Calculated properties

N1 Ni1 Sn1 Sr1 in P4/nmm / SevenNet-0 (machine-learned potential) / elastic constant C44: 26.99 GPa / isotropic Poisson ratio (VRH): 0.355 / longitudinal sound velocity v_l (polycrystalline): 4.315 km s⁻¹ / isotropic aggregate V_S: 2.048 km s⁻¹ / θ_D from elastic constants: 258.9 K